r2SCAN gives NiMoNb3Ti (space group I4/mmm, #139) (remark: doubtful: the cell and its end members may not have kept one structure) an E_mix (ref. Ti4MoNi and Nb4MoNi, both P4/mmm) of -51.02 meV per atom.